orthorhombic B1 Be2 Li1 S4 [Pmn2_1]
functional: r2SCAN meta-GGA
E_form: -1.0 eV atom⁻¹

hexagonal Ag2 Bi1 Na1 [P6/mmm]
functional: r2SCAN meta-GGA
E_form: 0.1 eV atom⁻¹

MgPtGa2 [F-43m]
functional: r2SCAN meta-GGA
E_form: -0.3 eV atom⁻¹

orthorhombic Al1 K4 Na1 S4 [I222]
functional: HSE06 hybrid DFT
E_form: -1.3 eV atom⁻¹

monoclinic F4 Nb1 O1 Tl1 [P2_1/c]
functional: r²SCAN+rVV10
E_form: -3.0 eV atom⁻¹

rhombohedral Li1 Na1 O3 Te1 [R3]
functional: r²SCAN+rVV10
E_form: -1.6 eV atom⁻¹

Ru2BeSi [Fm-3m]
functional: r2SCAN meta-GGA
E_form: -0.6 eV atom⁻¹

monoclinic Ir2 Lu5 Si2 Te4 [Pm]
functional: r2SCAN meta-GGA
E_form: -1.3 eV atom⁻¹

monoclinic xenon(II) chloride (XeCl2) [P2/c]
functional: r²SCAN+D3
E_form: -0.2 eV atom⁻¹

MoNi4 [I4/m]
functional: r2SCAN meta-GGA
E_form: 0.0 eV atom⁻¹

hexagonal Bi1 Na1 Sn1 [P6_3mc]
functional: r²SCAN+rVV10
E_form: -0.2 eV atom⁻¹

tetragonal Br8 Cd1 F32 Rb6 [P422]
functional: r²SCAN+rVV10
E_form: -1.7 eV atom⁻¹

Zn(OH)2 [P212121]
functional: r²SCAN+D4
E_form: -1.3 eV atom⁻¹
expt.: formation enthalpy = -642 kJ/mol (298 K)

orthorhombic Al1 Pt1 Y1 [Pnma]
functional: r2SCAN meta-GGA
E_form: -1.2 eV atom⁻¹

hexagonal Ac1 Br4 F2 La1 [P-6m2]
functional: r²SCAN+rVV10
E_form: -3.1 eV atom⁻¹

trigonal Cl1 O1 Pt1 S2 Tm1 [P-3m1]
functional: vdW-DF-cx
E_form: -1.9 eV atom⁻¹

tetragonal Ga2 Sn2 Sr1 [I4/mmm]
functional: r2SCAN meta-GGA
E_form: -0.3 eV atom⁻¹

orthorhombic B1 Si1 V1 [Cmcm]
functional: r2SCAN meta-GGA
E_form: -0.6 eV atom⁻¹

cubic Ba1 Pd1 Sr3 [Pm-3m]
functional: r2SCAN meta-GGA
E_form: -0.3 eV atom⁻¹

monoclinic Hg2 Mg1 O6 Te1 [C2/m]
functional: r2SCAN meta-GGA
E_form: -1.2 eV atom⁻¹

cubic silver sulfobromide (Ag3SBr) [Pm-3m]
functional: r²SCAN+rVV10
E_form: -0.2 eV atom⁻¹

tetragonal O4 Sb1 Sc1 [I4_1md]
functional: HSE06 hybrid DFT
E_form: -2.4 eV atom⁻¹

cubic K2 Nb2 O12 Si3 [P2_13]
functional: GGA-PBEsol
E_form: -2.7 eV atom⁻¹

monoclinic niobium(V) oxynitride (NbON) [C2/m]
functional: r2SCAN meta-GGA
E_form: -1.9 eV atom⁻¹

monoclinic O3 S1 Ti2 [C2]
functional: r2SCAN meta-GGA
E_form: -2.8 eV atom⁻¹

Hg3OI [P-1]
functional: r²SCAN+rVV10
E_form: -0.3 eV atom⁻¹

hexagonal Mo1 N2 Na1 [P6_3/mmc]
functional: GGA-PBE
E_form: -0.3 eV atom⁻¹

α-BiI [C2/m]
functional: r²SCAN+D4
E_form: -0.3 eV atom⁻¹

NaSbTe2 [C2/c]
functional: r2SCAN meta-GGA
E_form: -0.5 eV atom⁻¹

tetragonal magnesium thioaluminate (MgAl2S4) [I-4]
functional: r2SCAN meta-GGA
E_form: -1.4 eV atom⁻¹

Mn2RhPd [Fm-3m]
functional: r2SCAN meta-GGA
E_form: -0.5 eV atom⁻¹

orthorhombic hafnium monosilicide (HfSi) [Cmcm]
functional: r2SCAN meta-GGA
E_form: -0.9 eV atom⁻¹
expt.: HfSi (Pnma): formation enthalpy = -142 kJ/mol (298 K)